We ran DFT (PBEsol) on tungsten (W) (space group Im-3m, No. 229) (remark: doubtful) and found that its electronic DOS in a window of about ±0.2 eV centered on the Fermi energy is 0.468 states/eV per atom.

When Ga2La3Lu3O10 (space group Fmm2, No. 42) is calculated with DFT (r2SCAN), the hole eff. mass (directional harmonic avg.) is 0.979 m₀.

When GeN4Si2 (space group Pm, No. 6) is calculated with GFN1-xTB (tight binding), the volume per atom is 11.8 Å³/atom.

We ran DFT (PBEsol) on InGaP2 (space group P3m1) and found that its volume per atom is 22.7 Å³/atom.

When BaLi4MgSi2 (space group Pmm2, No. 25) is calculated with MACE-MPA-0 (machine-learned potential) (remark: doubtful: it relaxed to a cell whose proportions differ from the given one's by over 8%), the lowest q = 0 optical phonon frequency ν_opt (minus sign if imaginary) is -63.67 cm⁻¹.

When AsFH4 (space group P6_3mc, No. 186) is calculated with DFT-LDA, the conduction-band effective mass is 0.53 m₀.

When a freestanding sheet of GeSb2Se4 is calculated with MS2 (remark: doubtful), the ionization potential (IP) is 5.64 eV.

When Ga2Ge2Te5 (space group P-3m1, No. 164) is calculated with rev-vdW-DF2, the volume per atom is 27.1 Å³/atom.

When MnNi2O9Sn3 (space group C2/c, No. 15) is calculated with PBE+U, the largest local magnetic moment (spin contribution) is 4.570 Bohr magnetons.

When Rb2AgFeF6 (space group I4/mmm) is calculated with PBE+U, the heat of formation is -2.59 eV atom⁻¹.

When CdMgO6Zn4 (space group Cm, No. 8) (uniaxial strain ε = -1.6% along [010]) is calculated with DFT (PBE), the cell parameter a is 17.61 Å, the unit-cell parameter b is 3.285 Å, the unit cell dimension c is 5.385 Å, the density ρ is 5.268 g/cm3, the ⟨dNN⟩ is 2.007 Å and the shortest bond length from Mg to its first coordination sphere is 1.946 Å.

When Li2O6SbTa (space group R3, No. 146) is calculated with DFT (PBEsol), the heat of formation is -2.24 eV atom⁻¹.

We ran HSEsol on InN3Sc2 (space group P4/mmm, No. 123) (uniaxial strain ε = +4.5% along [001]) (remark: doubtful: the step to a band edge, which was taken from another method's bands, may not hold here) and found that its calculated energy band gap is 1.18 eV.

We ran DFT (PBE) on Al7Au3Lu (space group R-3c, No. 167) (+1% strain along [11-20], no Poisson relaxation) and found that its electronic DOS in a window of about ±0.4 eV centered on the Fermi energy is 0.200 states/eV per atom, its strain energy is 0.920 meV/atom and its uniaxial stress σ (positive in tension) is 1.598 GPa.

When Ga2PbTe4 (space group I-4m2, No. 119) is calculated with hybrid DFT (HSE06), the calculated energy band gap is 0.00 eV.

We ran DFT (PBEsol) on Hf3ZrCN3 (space group Pm) (+2.4% uniaxial strain along [100]) and found that its volume per atom is 11.9 Å³/atom.